With GGA-PBEsol, we obtain for the (110) surface plane of tetragonal magnesium boronitride (Mg$_3$BN$_3$) (No. 123) (4.4 Å film) a surface energy γ of 0.82 J/m². With GGA-PBEsol, we obtain for the (100) surface plane of orthorhombic cobalt monosilicide (CoSi) (No. 62) (5.3 Å film) a surface energy γ of 3.08 J/m². With SevenNet-0 (machine-learned potential), we obtain for tetragonal PbSn$_4$SeTe$_4$(100) surface (No. 139) (4.4 Å film) a surface energy γ of 0.12 J/m². With BLYP, we obtain for tetragonal IrPtSn$_4$(101) surface (No. 123) (11.1 Å film) (remark: doubtful: it includes the strain energy of another functional's geometry) a surface energy γ of 0.26 J/m². With MACE-MPA-0 (machine-learned potential), we obtain for orthorhombic WTi$_3$O$_8$(010) surface (No. 71) (9.8 Å film) a surface energy γ of 0.60 J/m². With HISS, we obtain for the (100) surface of RbLiBr2 (P4/nmm) (10.0 Å film) (remark: doubtful: it includes the strain energy of another functional's geometry) a surface energy γ of 0.15 J/m². Calculations on monoclinic Ag$_5$Cu(010) surface (No. 8) (7.1 Å film) with MEAM (force field) yield a surface energy γ of 0.95 J/m². With HSEsol, we obtain for trigonal Hf$_2$NiCu$_3$Ga$_2$(11$\bar{2}$0) surface (No. 156) (8.2 Å film) (remark: doubtful: it includes the strain energy of another functional's geometry) a surface energy γ of 2.17 J/m². With GGA-PBEsol, we obtain for rhombohedral Cd$_4$HgSe$_5$(11$\bar{2}$0) surface (No. 160) (4.3 Å film) a surface energy γ of 0.26 J/m². With GGA-PBEsol, we obtain for the (010) surface plane of orthorhombic ytterbium dibromide (YbBr$_2$) (No. 58) (13.5 Å film) a surface energy γ of 0.28 J/m². With GGA-PBEsol, we obtain for trigonal Ru$_3$CuAl$_2$(10$\bar{1}$0) surface (No. 164) (3.6 Å film) a surface energy γ of 2.66 J/m². Calculations on tetragonal Y$_3$Te$_2$Se(110) surface (No. 139) (11.8 Å film) with r2SCAN+SOC (remark: doubtful: it includes the strain energy of another functional's geometry) yield a surface energy γ of 0.36 J/m². Calculations on rhombohedral LaFe$_2$Si(11$\bar{2}$0) surface (No. 160) (7.8 Å film) with mBEEF (remark: doubtful: it includes the strain energy of another functional's geometry) yield a surface energy γ of 1.37 J/m². With HSE, we obtain for monoclinic Co$_2$Ge$_3$(010) surface (No. 15) (4.9 Å film) (remark: doubtful: it includes the strain energy of another functional's geometry) a surface energy γ of 1.17 J/m². Calculations on the (010) surface of Au2Cu13 (P-1) (10.8 Å film) with PET-OMAD-S (machine-learned potential) yield a surface energy γ of 1.72 J/m². With r²SCAN, we obtain for monoclinic Sr$_4$Cu$_2$Al$_3$(010) surface (No. 12) (4.0 Å film) a surface energy γ of 0.72 J/m².